Simulation summary

| compound | space group | system | theory | result |
|---|---|---|---|---|
| KCs2BP2 | #12 | at 300 K | r2SCAN+rVV10 | κ_L ∥ a (within one 100 nm grain) 0.37 W/(m·K); lattice thermal conductivity along the b axis within a single 100 nm grain 0.51 W/(m·K); κ_L along c in a single 100 nm grain 0.37 W/(m·K) |
| Mg2CoV2O8 (magnesium cobalt vanadium oxide) | #64 | at 300 K | r2SCAN+U | 100 × F_cubic/F_harmonic at classical thermal displacements 15; 100 × τ_4ph⁻¹/τ_total⁻¹ for heat-carrying modes 4; percentage contribution of tunneling to thermal conductivity 7 |